Simulation summary

formula & case & theory & remark & (0/−1) CTL above the VBM [eV] & (0/−1) CTL below the CBM [eV] \\
\hline
4H-SiC & Ge substituting for Si adjacent to a Si vacancy defect (Ge$_{\mathrm{Si}}$–Vac$_{\mathrm{Si}}$) & HSE06 & Ge_Si–v_Si(0) can rearrange into a lower defect; Ge_Si–v_Si can rearrange into a lower defect & 1.31 & 1.83 \\